[r²SCAN] Ru (space group Fm-3m), coherent (111) twin boundary, under 2% tensile biaxial strain in the plane (remark: not checked against measurements): fault energy = -333 mJ/m²
[r²SCAN] InAs (space group F-43m), coherent (111) twin boundary, a rotation twin (remark: not checked against measurements): fault energy = 14.6 mJ/m², fault energy before relaxation = 14.9 mJ/m²
[PBEsol on r²SCAN geometries] Al3Sc (space group Pm-3m), superlattice intrinsic stacking fault on the (111) plane, with a shift of 1/3[-1-12], under 2% tensile biaxial strain in the plane (remark: the same calculation in r2SCAN missed its lab check): fault energy = 167 mJ/m²
[HSE06 on r²SCAN geometries] SiC (space group F-43m), coherent twin boundary on (111), a rotation twin, under 3% compressive strain along the plane's normal, counting the work against that constant stress (remark: not checked against measurements): fault energy = 3.6 mJ/m²
[LDA on r²SCAN geometries] TiSi2 (space group Fddd), stacking fault on (001), with a shift of 1/4[110], axes b < a < c (remark: the same calculation in r2SCAN missed its lab check): fault energy = 197 mJ/m²
[LDA on r²SCAN geometries] BN (space group F-43m), four-layer hexagonal inclusion on (111), both faces together (remark: not checked against measurements): fault energy = 405 mJ/m²
[r²SCAN] Ta (space group Im-3m), coherent twin boundary on (112), after sliding sideways from the ideal structure, under 3% tensile strain along the plane's normal, counting the work against that constant stress (remark: not checked against measurements): fault energy = 220 mJ/m²
[PBEsol on r²SCAN geometries] GaP (space group F-43m), antiphase domain boundary on (110), after sliding sideways from the ideal structure, with 2×10²⁰ free holes per cm³ (remark: not checked against measurements): fault energy = 472 mJ/m²
[LDA on r²SCAN geometries] BeO (space group P63mc), (0001) I1 intrinsic stacking fault, under 3% tensile strain along the plane's normal, counting the work against that constant stress (remark: not checked against measurements): fault energy = 26.4 mJ/m²
[r²SCAN] Si (space group Fd-3m), (111) extrinsic stacking fault (remark: not checked against measurements): fault energy = 41.8 mJ/m², fault energy before relaxation = 46.1 mJ/m²
[LDA on r²SCAN geometries] AlSb (space group F-43m), three-layer twin on (111), both faces together (remark: not checked against measurements): fault energy = 19.4 mJ/m²
[r²SCAN] BAs (space group F-43m), antiphase boundary on (110), after sliding sideways from the ideal structure, under 2% compressive biaxial strain in the plane (remark: not checked against measurements): fault energy = 351 mJ/m²